DFT results

r2SCAN gives the (11-20) surface plane of hexagonal ordered V2In0.5Al0.5C (P-6m2) (4.4 Å slab) a γ_surf of 2.42 J m-2.
N12 predicts that the (100) surface plane of orthorhombic B2GaP3 (Imm2) (5.1 Å slab) (remark: doubtful: it includes the strain energy of another functional's geometry) has a γ_surf of 1.23 J m-2.
HSE06 predicts that the (311) surface plane of β-dimagnesium silicide (5.7 Å slab) (remark: doubtful: it includes the strain energy of another functional's geometry) has a γ_surf of 1.28 J m-2.
PBEsol+D3(BJ) gives the (110) surface plane of monoclinic CuH2K (C2/m) (16.6 Å slab) (remark: doubtful: it includes the strain energy of another functional's geometry) a γ_surf of 0.70 J m-2.
mBEEF gives the (100) surface of LaRhAsO (P4/nmm) (4.1 Å film) (remark: doubtful: it includes the strain energy of another functional's geometry) a γ_surf of 0.94 J m-2.
HSE06 predicts that the (111) surface of Ti6Ga2C (Fm-3m) (4.7 Å film) (remark: doubtful: it includes the strain energy of another functional's geometry) has a γ_surf of 1.80 J m-2.
PBEsol predicts that the (100) surface plane of tetragonal Ba8Ca (I4/mmm) (6.4 Å slab) has a γ_surf of 0.43 J m-2.
PBEsol predicts that the (010) surface plane of orthorhombic ordered In0.4Ga0.6As0.2Sb0.8 (Imm2) (4.4 Å slab) has a γ_surf of 0.44 J m-2.
r²SCAN+rVV10 gives the (010) surface of Rb2Pd3S4 (Fddd) (8.0 Å film) (remark: doubtful: it includes the strain energy of another functional's geometry) a γ_surf of 1.00 J m-2.
vdW-DF3-opt2 gives the (110) surface of SrCa2Au (P4mm) (10.6 Å film) (remark: doubtful: it includes the strain energy of another functional's geometry) a γ_surf of 0.57 J m-2.
PBEsol gives the (010) surface plane of orthorhombic AgAuCa4N2 (Amm2) (5.3 Å slab) a γ_surf of 1.23 J m-2.
PET-OMat-S (machine-learned potential) predicts that the (110) surface plane of orthorhombic CoFePt2 (Pmmm) (8.7 Å slab) has a γ_surf of 1.73 J m-2.
r2SCAN predicts that the (11-20) surface plane of trigonal AuMgP (P3m1) (8.2 Å slab) (remark: doubtful: it includes the strain energy of another functional's geometry) has a γ_surf of 0.68 J m-2.
rev-vdW-DF2 gives the (010) surface of BaS2 (C2/c) (9.4 Å film) (remark: doubtful: it includes the strain energy of another functional's geometry) a γ_surf of 0.76 J m-2.
PET-OMat-S (machine-learned potential) gives the (100) surface plane of tetragonal Au2CaSi2 (I4/mmm) (8.6 Å slab) a γ_surf of 0.81 J m-2.
PBEsol predicts that the (100) surface plane of orthorhombic PdTa2 (Fmmm) (12.7 Å slab) has a γ_surf of 2.82 J m-2.
MACE-MPA-0 (machine-learned potential) gives the (001) surface of RuNiAl (Cmcm) (7.5 Å film) a γ_surf of 2.05 J m-2.
BEEF-vdW predicts that the (100) surface plane of tetragonal Ru2Si2Yb (I4/mmm) (8.3 Å slab) (remark: doubtful: it includes the strain energy of another functional's geometry) has a γ_surf of 2.01 J m-2.
HSEsol predicts that the (010) surface of AlNbO4 (C2/c) (10.1 Å film) (remark: doubtful: it includes the strain energy of another functional's geometry) has a γ_surf of 1.81 J m-2.
MACE-MPA-0 (machine-learned potential) predicts that the (100) surface plane of monoclinic CGa2Mn2Sc2 (C2/m) (8.7 Å slab) has a γ_surf of 1.74 J m-2.
r2SCAN predicts that the (001) surface plane of orthorhombic AlMg5Pt6 (Immm) (18.7 Å slab) has a γ_surf of 1.55 J m-2.
LDA gives the (110) surface plane of monoclinic strontium metavanadate (SrV2O6) (C2/m) (10.0 Å slab) (remark: doubtful: this method may have relaxed the cell to another structure than the given one) a γ_surf of 0.70 J m-2.
PBEsol predicts that the (110) surface plane of tetragonal MoNTi (I4_1md) (7.4 Å slab) has a γ_surf of 2.99 J m-2.
HSE06 predicts that the (010) surface plane of wurtzite-derived zinc titanium nitride (16.2 Å slab) has a γ_surf of 1.72 J m-2.